| crystal | symmetry | method | lowest zone-centre optic mode frequency (negative when imaginary) [1/cm] |
|---|---|---|---|
| Ni6Co3Fe2Mn | Pmm2, #25 | PET-OMat-S (machine-learned potential) | 114.5 |